Simulation summary

compound, space group, system, theory, result
tetragonal BaCu2P2, I4/mmm, -, PBEsol, "elastic modulus C33 80.55 GPa; elastic modulus C44 53.62 GPa; free-carrier plasma energy averaged over all directions 4.580 eV; bare in-plane plasma frequency ω_p,ab 4.896 eV; Drude plasma energy ħω_p along the c axis 3.869 eV; bulk resistivity × MFP, directional mean 13.23 10⁻¹⁶ Ω m²"
tetragonal NiCu2Al, I4/mmm, -, MACE-MPA-0 (machine-learned potential), bulk elastic modulus 141 GPa
trigonal CsRbTeF6, P3, -, SevenNet-l3i5 (machine-learned potential), elastic modulus C44 8.77 GPa; Poisson's ratio from the Hill-averaged bulk and shear moduli 0.321; aggregate compressional wave velocity V_P 2.631 km/s; v_t (polycrystal) 1.351 km/s; elastic-constant Debye temperature T_D 165.7 K
tetragonal Ti3PdAg2, P4/mmm, -, r2SCAN, "density of states within about 0.2 eV of the Fermi energy 0.851 states/eV per atom; DOS spin polarization near E_F 12.10 %; highest spin moment of any atom 0.900 μ_B; free-carrier plasma energy averaged over all directions 4.561 eV; bare in-plane plasma frequency ω_p,ab 4.681 eV; Drude plasma energy ħω_p along the c axis 4.312 eV"
tetragonal MgHf2Zr, P4mm, -, LAK, mean atomic volume 23 Å³ per atom
orthorhombic Cd2HgBeS4, Pmm2, -, r2SCAN, formation enthalpy -0.7 eV per atom
monoclinic Rb2AuAgSe2, C2/m, -, optB88-vdW, formation enthalpy -0.7 eV per atom
monoclinic Mg2C3 (dimagnesium tricarbide), C2/m, "under uniaxial strain of +3.6% in the [001] direction, other dimensions fixed", r2SCAN+D4, ΔE vs. the undeformed cell 7.371 meV atom⁻¹; σ_uniaxial (tensile > 0) 5.964 GPa